First-principles data

compound; space group; functional; near-Fermi-level density of states (DOS, window half-width ≈ 0.2 eV) [states/eV per atom]
tetragonal Pd8Zn; I4/mmm; hybrid DFT (HSE06); 0.761